{"compound": "Pt3In", "space_group": "P63/mmc, hexagonal", "system": "neutral Pt vacancy (V_Pt), cell size N_atoms = 24", "method": "DFT (r2SCAN)", "electronic DOS in a window of about ±0.4 eV centered on the Fermi energy [states/eV per atom]": 0.666}
{"compound": "BaSr4Ca4", "space_group": "I4/mmm, tetragonal", "method": "hybrid DFT (HSE06)", "electronic DOS in a window of about ±0.4 eV centered on the Fermi energy [states/eV per atom]": 0.975}
{"compound": "Hf6C", "space_group": "P-31m, trigonal", "system": "Si substituting for C (Si_C), 1 of 4 replaced", "method": "DFT-PBEsol", "electronic DOS in a window of about ±0.4 eV centered on the Fermi energy [states/eV per atom]": 0.876}
{"compound": "Zr2Rh2InGa", "space_group": "Amm2", "method": "LAK", "electronic DOS in a window of about ±0.4 eV centered on the Fermi energy [states/eV per atom]": 0.635}
{"compound": "LaTa4O12", "space_group": "Im-3m, cubic", "system": "Sb substituting for Ta (Sb_Ta), 1 of 8 replaced", "method": "hybrid DFT (HSE06)", "electronic DOS in a window of about ±0.4 eV centered on the Fermi energy [states/eV per atom]": 0.264}
{"compound": "Y3Zr3TaN8", "space_group": "R-3m", "system": "neutral Ta interstitial, 60-atom cell", "method": "optB88-vdW", "electronic DOS in a window of about ±0.4 eV centered on the Fermi energy [states/eV per atom]": 0.207}
{"compound": "YHfZn2", "space_group": "P4/mmm, tetragonal", "system": "Cd substituting for Zn (Cd_Zn), 1 of 16 replaced", "method": "hybrid DFT (HSE06)", "electronic DOS in a window of about ±0.4 eV centered on the Fermi energy [states/eV per atom]": 0.480}
{"compound": "Ag7Al", "space_group": "C2/m, monoclinic", "system": "neutral Ag vacancy (V_Ag) (next to 10 Ag and 2 Al), cell size N_atoms = 32", "method": "DFT-PBEsol", "electronic DOS in a window of about ±0.4 eV centered on the Fermi energy [states/eV per atom]": 0.289}
{"compound": "Sc4PdGa3", "space_group": "Pmm2, orthorhombic", "system": "neutral Sc-on-Ga antisite (Sc_Ga) (site 2 of 3), cell size N_atoms = 32", "method": "DFT-PBEsol", "electronic DOS in a window of about ±0.4 eV centered on the Fermi energy [states/eV per atom]": 0.857}
{"compound": "TaNb2WS8", "space_group": "Pmm2, orthorhombic", "system": "O substituting for S (O_S) (next to 1 Nb and 2 Ta), 1 of 16 replaced", "method": "r2SCAN+D3(BJ)", "electronic DOS in a window of about ±0.4 eV centered on the Fermi energy [states/eV per atom]": 0.457}
{"compound": "CoPtNiSi6", "space_group": "P3m1, trigonal", "system": "neutral Pt vacancy (V_Pt), cell size N_atoms = 36", "method": "DFT (LDA)", "electronic DOS in a window of about ±0.4 eV centered on the Fermi energy [states/eV per atom]": 0.260}
{"compound": "Co6Pd", "space_group": "R-3m, rhombohedral", "method": "DFT (r2SCAN)", "electronic DOS in a window of about ±0.4 eV centered on the Fermi energy [states/eV per atom]": 0.813, "electron spin polarization in an energy window around EF [%]": -66.60, "maximum local spin moment [μB]": 2.008}
{"compound": "Co2TiSnO6", "space_group": "R3, rhombohedral", "method": "PBEsol+U", "remark": "doubtful: the run may have ended in a false, metastable or unconverged electronic or spin state", "electronic DOS in a window of about ±0.4 eV centered on the Fermi energy [states/eV per atom]": 0.271, "electron spin polarization in an energy window around EF [%]": -100}
{"compound": "Y4CuSeS2", "space_group": "P2/m, monoclinic", "system": "Sc substituting for Y (Sc_Y) (next to 2 Cu, 3 S and 1 Se), 1 of 16 replaced", "method": "rev-vdW-DF2", "electronic DOS in a window of about ±0.4 eV centered on the Fermi energy [states/eV per atom]": 0.533}
{"compound": "NiAgAl2", "space_group": "P4/mmm", "system": "Fe substituting for Ni, 1 in 8", "method": "PBEsol+SOC", "electronic DOS in a window of about ±0.4 eV centered on the Fermi energy [states/eV per atom]": 0.315, "maximum local spin moment [μB]": 0.913, "max. abs. orbital moment on a single atom [μB]": 0.022}
{"compound": "ZrTiSe4", "space_group": "P2/m", "method": "rev-vdW-DF2", "electronic DOS in a window of about ±0.4 eV centered on the Fermi energy [states/eV per atom]": 0.272}
{"compound": "Ti5Ni4P4", "space_group": "P-1, triclinic", "system": "neutral Ni-on-P antisite (Ni_P), cell size N_atoms = 26", "method": "hybrid DFT (HSE06)", "electronic DOS in a window of about ±0.4 eV centered on the Fermi energy [states/eV per atom]": 0.494}
{"compound": "Mg7YZn5", "space_group": "Cm, monoclinic", "system": "neutral Zn-on-Mg antisite (Zn_Mg) (next to 7 Mg, 1 Y and 6 Zn), cell size N_atoms = 26", "method": "r2SCAN+rVV10", "electronic DOS in a window of about ±0.4 eV centered on the Fermi energy [states/eV per atom]": 0.299}
{"compound": "tungsten diarsenide", "space_group": "C2/m, monoclinic", "method": "r2SCAN+SOC", "electronic DOS in a window of about ±0.4 eV centered on the Fermi energy [states/eV per atom]": 0.378}
{"compound": "Ba3Pt4Sn4", "space_group": "I-43m, cubic", "system": "Sb substituting for Sn (Sb_Sn), doped with 12.5% antimony", "method": "HISS", "electronic DOS in a window of about ±0.4 eV centered on the Fermi energy [states/eV per atom]": 0.444}
{"compound": "Po3Se", "space_group": "Im-3m", "method": "hybrid DFT (HSE06)", "electronic DOS in a window of about ±0.4 eV centered on the Fermi energy [states/eV per atom]": 0.568, "Γ-point frequency of the computational cell's topmost phonon branch [1/cm]": 116.2}
{"compound": "Sc4InSnC2", "space_group": "P-6m2, hexagonal", "method": "DFT (r2SCAN)", "electronic DOS in a window of about ±0.4 eV centered on the Fermi energy [states/eV per atom]": 0.365}
{"compound": "YRh3Cu2", "space_group": "P6/mmm, hexagonal", "system": "neutral Cu-on-Rh antisite (Cu_Rh), cell size N_atoms = 36", "method": "DFT (r2SCAN)", "electronic DOS in a window of about ±0.4 eV centered on the Fermi energy [states/eV per atom]": 0.825}
{"compound": "Hf2CrN3", "space_group": "P-3m1, trigonal", "system": "Co substituting for Cr (Co_Cr), 1 of 8 replaced", "method": "DFT-PBEsol", "electronic DOS in a window of about ±0.4 eV centered on the Fermi energy [states/eV per atom]": 0.264, "electron spin polarization in an energy window around EF [%]": -34.34, "total magnetization of the cell [μB]": 15.98, "maximum local spin moment [μB]": 2.016}